Computed values

Calculations on near-interface regular oxygen atom, a-HfO₂ on a-InGa₃Zn₂O₈ (1.7 Å into the amorphous InGa3Zn2O8 from interface 2, total charge +1, reaction: O-H → H on another O, sought towards the channel's middle) with DFT (r2SCAN) (remark: one path at one site in one model; only H's modes are counted, with one too many at the saddle; not checked against measurements) yield a ZPE correction to the forward barrier (H) of -0.072 eV, a change in forward barrier height due to zero-point energy, deuterated of -0.051 eV, a zero-point shift of the backward barrier, protium of -0.078 eV, a ZPVE correction to the reverse reaction barrier with D of -0.055 eV, a ZPE correction to ΔE_rxn with ordinary hydrogen (protium) of 0.005 eV and a ZPE correction to ΔE_rxn with D in place of H of 0.004 eV.
With DFT (r2SCAN), we obtain for a regular O atom near the interface of amorphous HfO2 on amorphous In3GaZn2O8 (3.4 Å into the amorphous HfO2 from interface 1, total charge +1, reaction: among the atoms of O-H, a step that breaks O-H and forms Zn-O and O-H) (remark: one path at one site in one model; a more direct path may be much lower; may include a change elsewhere in the stack; only H's modes are counted; not checked against measurements) a ZPE correction to the forward barrier (H) of -0.141 eV, a change in forward barrier height due to zero-point energy, deuterated of -0.100 eV, a zero-point shift of the backward barrier, protium of -0.146 eV, a ZPVE correction to the reverse reaction barrier with D of -0.104 eV, a ZPE correction to ΔE_rxn with ordinary hydrogen (protium) of 0.005 eV and a ZPE correction to ΔE_rxn with D in place of H of 0.004 eV.
Calculations on a Si dangling orbital (•Si≡Ge2Si) in the near-interface region of HfO₂/SiO₂ on (001)-oriented Si₀.₇₅Ge₀.₂₅ strained to the Si lattice (0.6 Å into the Si0.75Ge0.25 from interface 4, the lower (001) face of Si0.75Ge0.25 against SiO2, total charge 0, reaction: Si• + H2 → Si-H + H) with DFT (r2SCAN) (remark: one path at one site in one model; the released atom ends up bonded, not free; an end point may not be fully relaxed; the path dips below its end; only H's modes are counted; the same calculation in HSE06 missed its lab check) yield a ZPE correction to the forward barrier (H) of -0.153 eV, a change in forward barrier height due to zero-point energy, deuterated of -0.108 eV, a zero-point shift of the backward barrier, protium of -0.136 eV, a ZPVE correction to the reverse reaction barrier with D of -0.096 eV, a ZPE correction to ΔE_rxn with ordinary hydrogen (protium) of -0.017 eV and a ZPE correction to ΔE_rxn with D in place of H of -0.012 eV.
With DFT (r2SCAN), we obtain for missing O atom near the interface of amorphous Al₂O₃ with amorphous InGa₃Zn₂O₈ (0.4 Å into the amorphous Al2O3 from interface 2, total charge +1, reaction: H in the O vacancy → the vacancy + H on a nearby anion) (remark: one path at one site in one model; the products have a lower arrangement; only H's modes are counted; not checked against measurements) a ZPE correction to the forward barrier (H) of -0.078 eV, a change in forward barrier height due to zero-point energy, deuterated of -0.055 eV, a zero-point shift of the backward barrier, protium of -0.154 eV, a ZPVE correction to the reverse reaction barrier with D of -0.109 eV, a ZPE correction to ΔE_rxn with ordinary hydrogen (protium) of 0.076 eV and a ZPE correction to ΔE_rxn with D in place of H of 0.054 eV.